First-principles data

rutile-type O2W; LDA; D(E) averaged from about 0.4 eV below to about 0.4 eV above EF: 0.304 states/eV per atom
CoNi2Pd (R-3m); SevenNet-l3i5 (machine-learned potential); VRH shear modulus G: 81.87 GPa; Hill Young's modulus EH: 223.5 GPa; elastic modulus C11: 411.4 GPa; elastic modulus C12: 227.0 GPa; elastic modulus C13: 186.9 GPa; elastic modulus C33: 457.1 GPa
AgTe2Y (P-3m1); TASK; theoretical energy gap: 1.42 eV
ZrNbGa (P4/nmm); LDA; spectral reflectance at 589 nm: 50.75 %; refractive index n (λ = 589 nm): 3.511; extinction coefficient k at 589 nm: 2.857; refractive index n (λ = 193 nm): 1.796; extinction coefficient k at 193 nm: 1.934
FeLaSn2Ta (Cmme), 1 + 1 superlattice; r²SCAN; average distance from Fe to its 8 nearest neighbors: 2.863 Å
AsBiPb2Rb2 (P3m1); WC; enthalpy of formation: -0.25 eV atom⁻¹
FeMoTi3V3 (R-3), 2 + 2 superlattice; r²SCAN; D(E) averaged from about 0.4 eV below to about 0.4 eV above EF: 1.132 states/eV per atom
K2Na2PoTe (P4mm), 1 + 1 superlattice; r2SCAN-L; theoretical energy gap: 2.05 eV
Li2TiCrSe4 (P2/m); MACE-MPA-0 (machine-learned potential); VRH shear modulus G: 27.64 GPa; Hill Young's modulus EH: 69.67 GPa; maximum zone-centre phonon frequency ω_max of the modelled cell: 266.2 cm-1; Voigt-Reuss-Hill Poisson ratio ν_VRH: 0.260; polycrystalline P-wave velocity: 4.265 km s⁻¹; polycrystalline transverse sound velocity: 2.428 km s⁻¹
ZrNbC (P3m1), 3 + 3 superlattice; HSEsol; theoretical energy gap: 0.00 eV
MgPb2S2Se2Sn (Cm), 1 + 1 superlattice; MACE-MPA-0 (machine-learned potential); bulk modulus B0: 46 GPa
Al2GaHf2W (C2/m); GGA-PBEsol; D(E) averaged from about 0.4 eV below to about 0.4 eV above EF: 0.602 states/eV per atom
CaIMgSb, free-standing 2D crystal; LDA; ionisation energy: 5.39 eV
Ir5Ta (C2/m); HSE; enthalpy of formation: -0.45 eV atom⁻¹
Se2Zr (R3m); rVV10; elastic modulus C33: 41.48 GPa; elastic modulus C44: 5.88 GPa; Voigt-Reuss-Hill Poisson ratio ν_VRH: 0.310
O4SnTi (P2/c), 1 + 1 superlattice; vdW-DF-cx; average volume per atom: 11.3 Å3/atom
chalcopyrite BCuSe2; GGA-PBEsol; theoretical energy gap: 1.36 eV
LaP4ScZr2 (P2/m), 1 + 1 superlattice; HSE (remark: doubtful: it includes the strain energy of another functional's geometry); enthalpy of formation: -1.58 eV atom⁻¹
RuTa5 (Cmmm); MS-PBEl; D(E) averaged from about 0.4 eV below to about 0.4 eV above EF: 0.770 states/eV per atom
ZrSnS4 (I-4); GLLB-SC; effective mass of electrons: 0.66 mₑ
Au3GaTe4 (I-42m); r2SCAN+D4; enthalpy of formation: -0.11 eV atom⁻¹
Mn2Ni2Pt (P4/m), 1 + 1 superlattice; MS-B86bl; net magnetic moment μ: 1.78 μB per atom
AgAuHfHgLi2 (Pm), 1 + 1 superlattice; HISS; D(E) averaged from about 0.4 eV below to about 0.4 eV above EF: 0.298 states/eV per atom
GeNiZr (Pnma); GGA-PBEsol; average volume per atom: 15.2 Å3/atom